{"formula": "half-Heusler TiRhSb", "sg": "F-43m", "xc": "the relaxation of a second structure type (r2SCAN)", "calculated change of the functional's gap to the PbFCl-type form [eV]": -0.94, "change of volume to the PbFCl-type form [%]": -6.7}
{"formula": "chalcopyrite magnesium silicon diphosphide", "xc": "diffusion Monte Carlo on cohesion (with LDA's fixed nodes)", "cohesive energy by diffusion Monte Carlo [eV per atom]": 3.777}
{"formula": "LiNb2O5(021) surface", "sg": "Cmcm", "xc": "r2SCAN", "surface energy [J/m2]": 0.90}
{"formula": "SbSBr", "sg": "Pnma", "xc": "r2SCAN+rVV10", "formation energy [eV/atom]": -0.52}
{"formula": "Sr4PbO6(12-32) surface", "sg": "R-3c", "xc": "r2SCAN", "surface energy [J/m2]": 0.97}
{"formula": "Pt7InSi2", "sg": "I4/mmm", "xc": "r2SCAN", "formation energy [eV/atom]": -0.66}
{"formula": "La2Ru", "sg": "Pnma", "xc": "the RPA on a reaction (on r2SCAN's orbitals)", "energy to give off solid La by the RPA [eV per La atom]": 0.16}
{"formula": "Ti5Ga4", "sg": "P63/mcm", "xc": "r2SCAN", "formation energy [eV/atom]": -0.50}
{"formula": "tetragonal bismuth iron oxide", "xc": "r2SCAN+U", "net magnetic moment [μB/atom]": 0.00, "expt.": "BiFeO3 (perovskite): saturation moment per atom = 0.01 μB (in a saturating field, 5 K, weak ferromagnetism of canted antiferromagnet, epitaxial film, SQUID magnetometry)"}
{"formula": "MgBe2Se3", "sg": "Cc", "xc": "diffusion Monte Carlo on cohesion (with LDA's fixed nodes)", "cohesive energy by diffusion Monte Carlo [eV per atom]": 3.78}
{"formula": "silicon monoarsenide", "sg": "R3m", "xc": "r2SCAN", "shear modulus [GPa]": 21, "Young's modulus [GPa]": 50}
{"formula": "AgPt2Se3", "sg": "P-3m1", "xc": "r2SCAN+rVV10", "shear modulus [GPa]": 26, "Young's modulus [GPa]": 69}
{"formula": "AgAlGeTe4(100) surface", "sg": "I-4", "xc": "r2SCAN", "surface energy [J/m2]": 0.36}
{"formula": "Ho2NiSi", "sg": "P21/m", "xc": "r2SCAN+DMFT at 600 K with a fixed double counting, paramagnetic", "remark": "4f levels left out; 4f moments left out", "paramagnet's gap by DMFT [eV]": 0.0, "mass enhancement by DMFT": 1.04, "electronic heat capacity coefficient γ by DMFT, per formula unit [mJ/(mol K²)]": 3.8, "largest instantaneous local moment along one axis by DMFT [μB]": 0.99, "paramagnet's largest lasting local moment along one axis by DMFT [μB]": 0.00}
{"formula": "HfZn3(111) surface", "sg": "Pm-3m", "xc": "r2SCAN", "work function [eV]": 3.77}
{"formula": "Nd6SbO12", "sg": "R-3", "xc": "r2SCAN", "remark": "4f moments left out", "largest atomic moment [μB]": 0.17, "magnetisation [T]": 0.04, "size of the spin polarisation at Fermi level [%]": 100, "lead of parallel spins over the best other order [meV per magnetic atom]": 15}